Calculated properties

Q: What does DD-RSH-CAM give for Mn_Hf in ordered Hf0.5Zr0.5O2 in P2_1 (chemically ordered alloy) (remark: less sure for a partly filled d or f shell; a charge may not be stable; this method missed its lab check)?
A: The donor level (+1/0) above E_v is 1.76 eV, the donor level (+1/0) below E_c is 4.96 eV, the acceptor level (0/-1) above E_v is 1.77 eV and the acceptor level (0/-1) below E_c is 4.95 eV.

Q: What does ωB97M-V//ωB97X-D3(BJ) give for the gas-phase dissociative electron attachment e⁻ + MnCp(CO)(NH3) → MnCp(CO)⁻ + NH3 (remark: not checked against measurements; a ground state's spin is unsure; spin-contaminated)?
A: The 0 K thermochemical limit for the reaction is 0.03 eV.

Task: estimate the rev-vdW-DF2//r2SCAN+rVV10 result for the reaction NH3(g) + Cl* → NH2* + HCl(g) (exchange with a surface group; the molecule's H atom bonds to the surface group's Cl atom, and the rest of the molecule stays on the surface) at a surface Ga atom on otherwise clean GaN(10-10) surface (H bonded to a neighbouring N, A = 1.32 nm² per cell) (remark: not checked against measurements).
Answer: E_ads of the unreacted molecule (negative = bound) -1.74 eV, reaction energy from separated reactants to separated products 1.37 eV, reaction energy from separated reactants to adsorbed products, before desorption 0.81 eV and energy cost of desorbing the gaseous product from the surface 0.56 eV

Task: estimate the optB88-vdW on rev-vdW-DF2 geometries result for an ordered monolayer of the thiol C12H10S (R-SH → RS* + ½ H2, R = biphenyl-4-yl) on bare Ni(111) substrate (surface density 3.85 molecules per nm², 2 in each cell) (remark: not checked against measurements; uncertain by about 0.2 μB).
Answer: adsorption-induced change in the spin magnetic moment of the ferromagnetic slab -0.5 μB per molecule

Task: estimate the PBEsol + harmonic transition-state theory on rescaled r2SCAN geometries and vibrations result for Ar migration by the interstitial mechanism in W in Im-3m (under 1 bar of Ar, as if the solution stayed dilute and no compound formed) (remark: not checked against measurements; the small cell strains the interstitial, raising its energy; the small cell strains the saddle, raising its energy).
Answer: log₁₀[Φ/(atoms m⁻¹ s⁻¹)] at 100 °C -184.6, log₁₀[Φ/(atoms m⁻¹ s⁻¹)] at 400 °C -95.7 and log₁₀[Φ/(atoms m⁻¹ s⁻¹)] at 800 °C -54.4

Task: estimate the binary-encounter-Bethe (BEB) theory on Hartree-Fock orbitals with an ωB97M-V threshold result for gaseous IF7 (name: iodine heptafluoride) (remark: this method missed its lab check).
Answer: total electron-impact ionization cross section at the peak 9.35 Å²

Task: estimate the optB86b-vdW on r2SCAN geometries result for vacancy-mediated migration of ruthenium in hexagonal palladium silicide in P-62m (substitutional on the Pd site, paired with V_Pd) (remark: not checked against measurements).
Answer: vacancy–solute binding energy, positive for attraction 0.16 eV

Task: estimate the r²SCAN result for Cd-doped InAlP2 (P-4m2, 1.4×10²¹ cm⁻³, 12.5% of In sites substituted) (ordered alloy, neutral dopants in a periodic supercell, undoped r2SCAN lattice parameters, -42m site symmetry) (remark: not checked against measurements).
Answer: mean radius R_1 of the first coordination shell of Cd 2.540 Å, Cd off-center displacement 0.00 Å and avg. NN bond length of the replaced host atom (undoped) 2.538 Å